Calculated properties

GGA-PBEsol run on HfTaB4 in Pmmm finished: density of states within about 0.2 eV of the Fermi level = 0.229 states/eV per atom, shear modulus (Hill average) = 237.9 GPa, Young's modulus (Hill average) = 560.1 GPa, Drude plasma energy (mean over directions) = 6.949 eV, resistivity times mean free path, ρλ (mean over directions) = 9.336 10⁻¹⁶ Ω m², Poisson's ratio (Hill average) = 0.177
HSE06+D3(BJ) run on Hf2TaSe3Te3 in P3m1 finished: density of states within about 0.2 eV of the Fermi level = 0.330 states/eV per atom
WC run on MgIrRhAl in F-43m finished: density of states within about 0.2 eV of the Fermi level = 0.263 states/eV per atom, mean Fermi velocity = 9.429 10⁵ m/s
GGA-PBEsol run on CMn2 in P-3m1 finished: density of states within about 0.2 eV of the Fermi level = 1.020 states/eV per atom, mean Fermi velocity = 2.322 10⁵ m/s, spin polarisation near the Fermi level = 39.08 %, largest spin moment on one atom = 1.713 μB
HSE run on Fe2Al3 in P-3m1, at the lattice parameters of Fe2Ga3 finished: density of states within about 0.2 eV of the Fermi level = 0.188 states/eV per atom, spin polarisation near the Fermi level = -15.24 %, largest spin moment on one atom = 2.769 μB
HSE run on AlB3N3Sb in R3m, on the lattice of AlB3N3As finished: density of states within about 0.2 eV of the Fermi level = 0.126 states/eV per atom
DFT-LDA run on LaLuNiCu in Amm2 finished: density of states within about 0.2 eV of the Fermi level = 0.773 states/eV per atom, mean Fermi velocity = 3.203 10⁵ m/s
DFT-LDA run on SrTi2Pt2 in I4/mmm, at the lattice parameters of SrZr2Pt2 finished: density of states within about 0.2 eV of the Fermi level = 0.746 states/eV per atom
GGA-PBEsol run on Cu2SnTe3 in Imm2, pressurized to 1.5 GPa finished: density of states within about 0.2 eV of the Fermi level = 0.137 states/eV per atom
r2SCAN+rVV10 run on CuNiH3 in Pm-3m finished: density of states within about 0.2 eV of the Fermi level = 0.144 states/eV per atom
r²SCAN run on B5N2As3 in R3m finished: density of states within about 0.2 eV of the Fermi level = 0.016 states/eV per atom
r2SCAN+rVV10 run on Ti5Nb in P-62m finished: density of states within about 0.2 eV of the Fermi level = 1.353 states/eV per atom
optB88-vdW run on NbAuLi in Cmme, on the lattice of NbAuAg finished: density of states within about 0.2 eV of the Fermi level = 0.482 states/eV per atom
HSE run on TaVSn2 in I4mm, at 1 GPa finished: density of states within about 0.2 eV of the Fermi level = 0.636 states/eV per atom, mean Fermi velocity = 3.226 10⁵ m/s
HSE run on TaPt in P4/mmm finished: density of states within about 0.2 eV of the Fermi level = 0.396 states/eV per atom, mean Fermi velocity = 7.869 10⁵ m/s
r²SCAN run on BaSnZnSb2 in Cmc21 finished: density of states within about 0.2 eV of the Fermi level = 0.084 states/eV per atom